Computed values

PBEsol on r2SCAN+rVV10 geometries gives the Sc-for-Li substitution at a (11-20)-plane 180° domain wall in the R3c phase of LiNbO3 (for the Y wall, with a charge-+2 defect at (0.25, 0.25, 0.25) in rhombohedral coordinates of the non-polar parent and a wall defect density of 1 per 82 Å²) (remark: not checked against measurements; uncorrected for its images' field, which can attract the wall) a binding energy to the wall (positive if they attract) of 0.017 eV and a size of its energy difference between the two domains of 0.000 eV.
PBEsol on r2SCAN+rVV10 geometries predicts that co-substituted Mg_Ga–O_N pair at the 180° (21-30) DW in wurtzite-phase GaN (kinked IDB*, kink spacing 2½ cells, migrating by kink motion, charge state 0, defect at fractional coordinates (0.333, 0.667, 0) and (-0.333, 0.333, 0) of the nonpolar parent cell, one defect per 87 Å² of wall) (remark: not checked against measurements) has a binding energy to the wall (positive if they attract) of 0.239 eV and a size of its energy difference between the two domains of 0.000 eV.
HSE06 on r2SCAN+rVV10 geometries gives a (Sc_Al)₂ complex at the 180° domain wall lying in the (21-30) plane of wurtzite AlN (kinked IDB*, kink spacing 2½ cells, migrating by kink motion, charge state 0, defect at fractional coordinates (0.333, 0.667, 0) and (-0.333, 0.333, -0.5) of the nonpolar parent cell, one defect per 82 Å² of wall) (remark: not checked against measurements) a binding energy to the wall (positive if they attract) of 0.134 eV and a size of its energy difference between the two domains of 0.000 eV.
r2SCAN on r2SCAN+rVV10 geometries gives F_O at the 180° domain wall on (010) in polar orthorhombic HfO2 (space group Pca2_1) (DW: locally Pbca (tetragonal pattern inverted, polar layers in register), charge: +1, defect position in nonpolar parent cell: (0.25, 0.25, 0.25), site: 4-fold O, DW area per defect: 53 Å²) (remark: not checked against measurements; uncorrected for its images' field, which can attract the wall) a binding energy to the wall (positive if they attract) of 0.000 eV and a size of its energy difference between the two domains of 0.001 eV.
r2SCAN+rVV10 predicts that La_Hf–V_O pair at the 180° (010) DW in polar o-phase HfO2 (Pca2_1) (opposite sign of tetragonal distortion in the two domains, no polar-layer offset, local Pbca structure, defect of charge +1 at fractional coordinates (0, 0, 0) and (-0.25, -0.25, -0.25) of the paraelectric parent, 3-coordinated oxygen site, wall area 53 Å² per defect) (remark: not checked against measurements; the defect changes its form as the wall passes; a layer can be half reversed, so the wall's places are only nominal; uncorrected for its images' field, which can attract the wall) has a binding energy to the wall (positive if they attract) of -0.020 eV.
r2SCAN on r2SCAN+rVV10 geometries predicts that the Sn-for-Nb substitution at a (11-20)-plane 180° domain wall in the R3c phase of LiNbO3 (for the Y wall, with a charge--1 defect at (0.5, 0.5, 0.5) in rhombohedral coordinates of the non-polar parent and a wall defect density of 1 per 82 Å²) (remark: not checked against measurements; uncorrected for its images' field, which can attract the wall) has a binding energy to the wall (positive if they attract) of 0.168 eV and a size of its energy difference between the two domains of 0.003 eV.
LDA on r2SCAN+rVV10 geometries predicts that Zr_Hf at the 180° domain wall on (010) in polar orthorhombic HfO2 (space group Pca2_1) (defect at (0, 0, 0) of the nonpolar prototype cell, charge state 0, one per 53 Å² of a wall that preserves the tetragonal pattern and polar-layer registry) (remark: not checked against measurements) has a binding energy to the wall (positive if they attract) of 0.027 eV and a size of its energy difference between the two domains of 0.002 eV.
PBEsol on r2SCAN+rVV10 geometries predicts that an O-site vacancy at the (010)-plane 180° domain wall in Pca2₁ orthorhombic HfO2 (3-coordinate O site, defect at (0.25, 0.75, 0.25) of the nonpolar prototype cell, charge state +1, one per 53 Å² of a wall that preserves the tetragonal pattern and polar-layer registry) (remark: not checked against measurements; a lower form on the path isn't counted; uncorrected for its images' field, which can attract the wall) has a binding energy to the wall (positive if they attract) of 0.065 eV.
HSE06 on r2SCAN+rVV10 geometries predicts that Al in place of Hf paired with a vacancy of O at the 180° domain wall on (010) in polar orthorhombic (Pca21) Hf0.5Zr0.5O2 (with the tetragonal pattern reversed and the polar layers in register, which is locally Pbca, cations ordered in planes that alternate along c, charge +1, defect at (0, 0, 0) and (0.25, -0.25, 0.25) of the non-polar parent's cell, 3-fold O site, one defect per 53 Å² of wall) (remark: not checked against measurements; uncorrected for its images' field, which can attract the wall) has a binding energy to the wall (positive if they attract) of -0.002 eV and a size of its energy difference between the two domains of 0.000 eV.
r2SCAN on r2SCAN+rVV10 geometries gives H_O at the 180° domain wall on (100) in polar orthorhombic Hf0.5Zr0.5O2 (space group Pca2_1) (with the tetragonal pattern reversed and the polar layers in register, cations ordered in planes that alternate along c, charge +1, defect at (0.25, 0.75, 0.25) of the non-polar parent's cell, 3-fold O site, one defect per 51 Å² of wall) (remark: not checked against measurements; the two domains differ here, though by symmetry they shouldn't; the wall doesn't stay at some places; the wall slides freely from some places; uncorrected for its images' field, which can attract the wall) a binding energy to the wall (positive if they attract) of 0.383 eV.
r2SCAN on r2SCAN+rVV10 geometries gives substitutional Ca on the Pb site at the 180° domain wall lying in the (100) plane of tetragonal PbTiO3 (coherently strained on SrTiO3, defect in the 0 charge state at (0, 0, 0) of the non-polar reference cell, areal defect density on the wall 1/65 Å⁻²) (remark: not checked against measurements) a binding energy to the wall (positive if they attract) of -0.002 eV and a size of its energy difference between the two domains of 0.001 eV.
r2SCAN on r2SCAN+rVV10 geometries predicts that In substituting for Ti at the head-to-tail 90° (101) domain wall in tetragonal PbTiO3 (q = -1, defect site (0.5, 0.5, 0.5) in the nonpolar parent cell, 89 Å² of wall per defect) (remark: not checked against measurements; the periodic cell distorts the wall's potential step; uncorrected for its images' field, which can attract the wall) has a binding energy to the wall (positive if they attract) of 0.131 eV and a size of its energy difference between the two domains of 0.000 eV.
r2SCAN+rVV10 predicts that a (21-30) 180° domain wall decorated with a nitrogen vacancy in wurtzite AlN (IDB* wall with kinks 2½ cells apart that move as it steps, under -2% biaxial strain transverse to the polar axis, one defect of charge +1 per 81 Å² of wall) (remark: not checked against measurements; uncorrected for its images' field, which can attract the wall) has a binding energy to the wall (positive if they attract) of 0.283 eV and a size of its energy difference between the two domains of 0.000 eV.
r2SCAN on r2SCAN+rVV10 geometries gives a vacancy of O at the 180° domain wall on (11-20) in R3c LiNbO3 (the Y wall, charge +2, defect at (0.875, 0.25, 0.625) of the non-polar parent's rhombohedral cell, one defect per 82 Å² of wall) (remark: not checked against measurements; uncorrected for its images' field, which can attract the wall) a binding energy to the wall (positive if they attract) of 0.144 eV and a size of its energy difference between the two domains of 0.001 eV.
HSE06 on r2SCAN+rVV10 geometries gives the Ag-for-Li substitution at a (11-20)-plane 180° domain wall in the R3c phase of LiNbO3 (for the Y wall, with a charge-0 defect at (0.25, 0.25, 0.25) in rhombohedral coordinates of the non-polar parent and a wall defect density of 1 per 82 Å²) (remark: not checked against measurements) a binding energy to the wall (positive if they attract) of 0.081 eV and a size of its energy difference between the two domains of 0.002 eV.
LDA on r2SCAN+rVV10 geometries predicts that Gd_Al at the 180° (10-10) domain wall in wurtzite AlN (zigzag inversion domain boundary (IDB*), charge state q = 0, one defect per 93 Å² of wall) (remark: not checked against measurements) has a binding energy to the wall (positive if they attract) of 0.028 eV and a size of its energy difference between the two domains of 0.000 eV.
LDA on r2SCAN+rVV10 geometries gives substitutional Mg on the Ti site at the 180° domain wall lying in the (100) plane of tetragonal PbTiO3 (coherently strained on SrTiO3, defect in the -2 charge state at (0.5, 0.5, 0.5) of the non-polar reference cell, areal defect density on the wall 1/65 Å⁻²) (remark: not checked against measurements; uncorrected for its images' field, which can attract the wall) a binding energy to the wall (positive if they attract) of 0.194 eV and a size of its energy difference between the two domains of 0.003 eV.
LDA on r2SCAN+rVV10 geometries predicts that Zr in place of Hf at the 180° domain wall on (100) in polar orthorhombic (Pca21) Hf0.5Zr0.5O2 (with the tetragonal pattern kept and the polar layers in register, cations ordered in planes that alternate along c, charge 0, defect at (0, 0, 0) of the non-polar parent's cell, one defect per 51 Å² of wall) (remark: not checked against measurements; the fixed cell favours places midway through a step) has a binding energy to the wall (positive if they attract) of 0.007 eV.
PBEsol on r2SCAN+rVV10 geometries gives F_O at the 180° domain wall on (100) in polar orthorhombic Hf0.5Zr0.5O2 (space group Pca2_1) (with the tetragonal pattern reversed and the polar layers in register, cations ordered in planes that alternate along c, charge +1, defect at (0.25, 0.75, 0.25) of the non-polar parent's cell, 3-fold O site, one defect per 51 Å² of wall) (remark: not checked against measurements; uncorrected for its images' field, which can attract the wall) a binding energy to the wall (positive if they attract) of 0.273 eV and a size of its energy difference between the two domains of 0.005 eV.
r2SCAN+rVV10 predicts that substitutional Mn on the Ti site at the 180° domain wall lying in the (100) plane of tetragonal BaTiO3 (coherently strained on SrTiO3, defect in the 0 charge state at (0.5, 0.5, 0.5) of the non-polar reference cell, areal defect density on the wall 1/65 Å⁻²) (remark: not checked against measurements) has a binding energy to the wall (positive if they attract) of 0.010 eV and a size of its energy difference between the two domains of 0.000 eV.
LDA on r2SCAN+rVV10 geometries gives a vacancy of Pb paired with a vacancy of O at the head-to-tail 90° domain wall on (101) in tetragonal PbTiO3 (charge 0, defect at (0, 0, 0) and (-0.5, -0.5, 0) of the non-polar parent's cell, one defect per 89 Å² of wall) (remark: not checked against measurements) a binding energy to the wall (positive if they attract) of 0.231 eV and a size of its energy difference between the two domains of 0.534 eV.
LDA on r2SCAN+rVV10 geometries gives Al_Hf–V_O pair at the 180° (010) DW in polar o-phase HfO2 (Pca2_1) (opposite sign of tetragonal distortion in the two domains, no polar-layer offset, local Pbca structure, defect of charge +1 at fractional coordinates (0, 0, 0) and (0.25, -0.25, 0.25) of the paraelectric parent, 3-coordinated oxygen site, wall area 53 Å² per defect) (remark: not checked against measurements; uncorrected for its images' field, which can attract the wall) a binding energy to the wall (positive if they attract) of -0.002 eV and a size of its energy difference between the two domains of 0.266 eV.
LDA on r2SCAN+rVV10 geometries predicts that Hf_Al at the 180° (10-10) domain wall in wurtzite AlN (zigzag inversion domain boundary (IDB*), charge state q = +1, one defect per 185 Å² of wall) (remark: not checked against measurements; uncorrected for its images' field, which can attract the wall) has a binding energy to the wall (positive if they attract) of 0.029 eV and a size of its energy difference between the two domains of 0.000 eV.
HSE06 on r2SCAN+rVV10 geometries gives a proton bound to O at the head-to-tail 90° domain wall on (101) in tetragonal PbTiO3 (q = +1, defect site (0.5, 0, 0.5) in the nonpolar parent cell, 89 Å² of wall per defect) (remark: not checked against measurements; the periodic cell distorts the wall's potential step; uncorrected for its images' field, which can attract the wall) a binding energy to the wall (positive if they attract) of 0.129 eV and a size of its energy difference between the two domains of 0.001 eV.